Simulation summary

- polar o-HfO₂ with 12.5% of the cations replaced by Al and 3.12% of the O sites left vacant as compensation, zero stress, single Hf₂₈Al₄O₆₂ SQS, single domain, axis 1 ∥ long axis, axis 3 ∥ P (fluorite reference): PBEsol (remark: not checked against measurements; a more distorted form of the stress-free polar phase is lower; uncertain, as one strain is very soft) piezoelectric strain constant d33 -5.5 pm/V, piezoelectric strain constant d31 -8.0 pm/V, piezoelectric strain constant d32 -1.2 pm/V, piezoelectric strain constant d15 -5.4 pm/V, piezoelectric strain constant d24 5.3 pm/V
- reaction MoH2Cp2* + H* → MoH2(Cp)* + CpH* on Si-terminated hexagonal MoSi2(10-11): harmonic transition-state theory on r²SCAN+rVV10//rev-vdW-DF2 (remark: the same calculation in rev-vdW-DF2 missed its lab check on barriers; DFT didn't follow the whole path) log10 of the forward rate constant in s⁻¹ at 200 °C, per site at unit coverages -0.4, log10 of the forward rate constant in s⁻¹ at 300 °C, per site at unit coverages 1.9, log10 of the forward rate constant in s⁻¹ at 400 °C, per site at unit coverages 3.5, log10 of the reverse rate constant in s⁻¹ at 300 °C, per site at unit coverages -14.8
- Cu₂O(100) slab with 5.6 bridge-bonded OH per nm² (native Cu oxide model), bis(tert-butylimido)bis(dimethylamido)molybdenum adsorbed, cell footprint 1.43 nm²: HSE06-D3(BJ)//r²SCAN+rVV10 (remark: not checked against measurements) molecular adsorption energy, E(surface + molecule) − E(surface) − E(molecule) -1.46 eV
- layer of adsorbed CH₃CH(CH₂)CH₃ on aluminum-terminated RuAl (100), 1.07 nm² of surface per periodic cell: rev-vdW-DF2 (remark: a forced packing, past saturation) Φ at 6.5 adsorbates per nm² 4.15 eV, mean Bader charge per adsorbate at 6.5 per nm² -0.75 e, Φ at 8.4 adsorbates per nm² 3.60 eV, mean Bader charge per adsorbate at 8.4 per nm² -0.71 e
- Al substituting for Co at the coincidence interface of Si-terminated CoSi2(111) with Ta-terminated WC-type TaN(0001), solute at its lowest-energy site, one per 0.86 nm², with TaN strained -2.2% and -2.2% to fit a 7:12 surface-cell match at 10.9° rotation: r2SCAN (remark: an idealized interface, with no sites tried inside the TaN) shortest Al-Si distance from the solute 2.48 Å, shortest Al-Ta distance from the solute 2.69 Å, aluminum solute atomic volume from Voronoi analysis 15.3 Å^3
- alpha-quartz SiO2 (space group P3221), vacancy of O next to interstitial H, charge 0, spin 1/2, about C1 symmetry, nucleus: O with 2 Si at 1.62 to 1.64 Å, 1.64 Å from the atom with the most spin: r²SCAN on HSE06 geometries (remark: this charge is never the stable one; in a test radical the isotropic part was over 25% off the all-electron value) a_iso(¹⁷O) -53.3 MHz, ¹⁷O axial hyperfine parameter b with A∥ = a + 2b -12.2 MHz
- oxygen vacancy (V_O) close to the interface between amorphous HfO₂ and amorphous In₂O₃, 0.3 Å from interface 2 in a-In₂O₃, coordinated by 2 Hf and 2 In: HSE06 (remark: one site in one model; shallow levels aren't counted; the defect moves or rebonds away from this site; a lower structure may be missing) stable charge state across the a-In₂O₃ band gap 2 e
- amorphous TiO₂ surface with an OH density of 4.1 nm⁻², reaction [C2H5O]* + Ru(tmm)(CO)3 → [C2H5O]Ru(tmm)(CO)2* + CO (Ru(tmm)(CO)3 = tricarbonyl(trimethylenemethane)ruthenium) at a full inhibitor layer of ethanol (bound by EtOH + OH* → C2H5O* + H2O; 4.1 per nm²), less one molecule per cell,, 10 Pa gas pressure, 1.46 nm² cell: transition-state theory on HSE06-D3(BJ)//r²SCAN+rVV10 (remark: not checked against measurements; an unconfirmed saddle; one patch of a glass that a learned potential made; with estimated vibrations) lg(r_net / s⁻¹) per site, competing pathways excluded, T = 150 °C -13.5, lg(r_net / s⁻¹) per site, competing pathways excluded, T = 250 °C -11.1, lg(r_net / s⁻¹) per site, competing pathways excluded, T = 350 °C -9.5
- Mo adatom defect in free-standing monolayer WS₂ (2H phase): rev-vdW-DF2 favoured charge state q for E_F in the middle of the gap 1 e
- clean amorphous Al₂O₃ surface, etch step HBr(g) → Br (on 1 Al) + H (on 1 O) (HBr splitting its H-Br bond, starting over Al and O), computational cell spanning 1.11 nm² in the surface plane: r²SCAN+rVV10 (remark: one patch of a glass that a learned potential made; charges from the smooth valence density) total Bader charge Q of the gas-derived atoms in the adsorbed-product structure -0.16 e
- clean (110) surface of molybdenum, Ga atom (bonded to 3 C, and to 3 Mo of the surface) of intact adsorbed GaMe3, 0.89 nm⁻² coverage: r²SCAN ΔSCF on r²SCAN+rVV10 geometries (remark: its lab check passed, but had no case like this; its calibration, in a metal, may not carry over; at best metastable, as a reacted form is lower) Ga 2p3/2 core-level binding energy relative to E_F (calibrated against one experimental peak) 1116.17 eV
- Ru (space group P63/mmc), In on Ru's site: r2SCAN relaxation volume in a 216-site supercell 6.1 Å^3, separation between the defect atom and its nearest Ru neighbour 2.72 Å, Q_Bader(In), defect atom 0.58 e